When a short-circuited Mo(110)/wurtzite Al<sub>0.67</sub>Sc<sub>0.33</sub>N(0001)/Mo(110) capacitor (8 cation planes thick, ordered alloy with zigzag chains of the rarer cation, bcc Mo strained to fit the film, single domain, with In in place of all the outermost cations at its top interface, polarized toward the top interface, at the interface that the polarization points away from) is calculated with r2SCAN+rVV10 (remark: not checked against measurements; an interface reacted), the interfacial separation (outermost film cations to first electrode plane) is 2.55 Å, the intralayer buckling of the electrode's 1st layer is 0.28 Å, the electrode Bader charge (half nearest the interface) is 3.29 e/nm², the average net charge on the film's outermost nitrogen atoms from Bader analysis is -2.02 e and the maximum protrusion of film nitrogen beyond the film's outermost cations is 0.86 Å.